Crystal & Symmetry & System & Method & Remark & Result \\
\hline
In$_2$AlPAs$_2$ & Pm & +2% axial strain in the [001] direction & Hartree-Fock & - & computed smallest direct gap 6.741 eV \\
CaMn2As2 & P-3m1 & - & PBEsol & not the ground state & density 5.489 g/cm³; mean distance to the nearest neighbour 2.474 Å; lattice constant a 3.890 Å; lattice constant c 6.921 Å; mean distance from the As site to its 4 nearest neighbours 2.378 Å \\
BaCaZn$_2$Sn$_2$ & Imm2 & 4 GPa & r²SCAN & - & longest distance from Ba to its first shell of neighbours 3.460 Å; change in volume -8.406 % \\
Li$_4$MnVP$_3$O$_{12}$ & P1 & - & r²SCAN & - & net moment 0.33 μB/atom \\
Nb$_2$WMo$_4$ & Fmm2 & 2 GPa & PBEsol & - & volume 15.8 Å³/atom \\
Sc$_3$Ti$_3$P$_2$As$_3$Sb & Cm & constrained to the Y$_3$Sc$_3$P$_2$As$_3$Sb lattice & r²SCAN & - & density of states within about 0.4 eV of the Fermi level 0.549 states/eV per atom \\
ScBiS & P4/nmm & - & WC & doubtful: the k-mesh, or the interpolation on it, may be too coarse & density of states within about 0.2 eV of the Fermi level 0.123 states/eV per atom \\
Pb$_2$Mo$_2$NO$_5$ & P4/mmm & - & MACE-MPA-0 (machine-learned potential) & without LO-TO splitting & top optical phonon 455 cm-1 \\